- L12-ordered PtFe₃(111), film thickness 8.5 Å: PBE mean density of states in a window of roughly ±0.2 eV centred on EF 1.143 states/eV per atom, spin polarisation near the Fermi level -77.57 %, largest atomic spin magnetic moment 2.892 Bohr magnetons
- ScRh3B (R-3m), Al substituting for B, 1 in 7: optB88-vdW (remark: doubtful: it includes the strain energy of another functional's geometry) substitution energy 2.68 eV
- sodium lithium carbide NaLiC₂ (Imm2, orthorhombic): HSE06@PBE calculated band gap Eg 4.72 eV
- Mo₂S₃Se (Cm, monoclinic): PBE+D3(BJ) V/N 17.9 Å³/atom
- cadmium zinc sulfide CdZn₂S₃ (I-4m2, tetragonal), (100) slab, film thickness 7.9 Å: PBE VBM depth below vacuum 5.98 eV
- SiGe₇ (P-43m, cubic): PBE V/N 23.3 Å³/atom
- molybdenum tungsten telluride MoW₂Te₆, free-standing 2D crystal: LAK (remark: doubtful: it includes the strain energy of another functional's geometry) E_mix (reference: MoTe₂ and WTe₂ sheets of the same type) -1.424 meV per atom
- WRu intermetallic (R-3m, rhombohedral), (11-20) slab, film thickness 4.1 Å: PBEsol surface energy per unit area 3.06 J/m²